First-principles data

Rb2Co4Zn2O7 (P42/mnm, No. 136); r2SCAN meta-GGA; net magnetic moment μ: 0.00 μ_B/atom
MnFe2Pt2Co7 (Pmm2, No. 25), +1.5% shear strain between [100] and [010]; GGA-PBE; net magnetic moment μ: 1.75 μ_B/atom
NiCl2, nanosheet; PBE+U; net magnetic moment μ: 0.67 μ_B/atom
Ni9GaAl2 (P4/mmm, No. 123), +3% uniaxial strain along [100]; GGA-PBE; net magnetic moment μ: 0.18 μ_B/atom
Mn3FeSi4 (R3), +4.5% shear strain between [1-100] and [11-20]; GGA-PBEsol; net magnetic moment μ: 0.33 μ_B/atom
CrS2 (P-3m1); r2SCAN meta-GGA; net magnetic moment μ: 0.71 μ_B/atom
TiV3O8 (Cm, No. 8), -3.6% biaxial strain in the (001) plane, other dimensions held; GGA-PBEsol; net magnetic moment μ: 0.25 μ_B/atom
CrN (I4/mmm, No. 139), -2.4% uniaxial strain along [110]; GGA-PBEsol; net magnetic moment μ: 0.00 μ_B/atom